Calculated properties

When a H_i-Ti_Hf pair in monoclinic HfO2 (charge 0, spin 1/2, about C1 symmetry, nucleus: Hf with 7 O at 2.06 to 2.25 Å, 3.32 Å from the atom with the most spin) is calculated with r²SCAN on HSE06 geometries (remark: hardly checked against measurements for such a metal; the isotropic part lacks core polarization), the isotropic ¹⁷⁷Hf hyperfine coupling a is 9.74 MHz and the axial ¹⁷⁷Hf hyperfine coupling b (A∥ = a + 2b) is -0.24 MHz.